Calculated properties

ikunolite (Bi4S3) by HSE06 with spin-orbit coupling -> Weyl node separation (nodes closest to EF, HSE06) 0.00 Å⁻¹, common logarithm of the number of conduction electrons per cubic centimetre at 300 K at the HSE06 level 20.1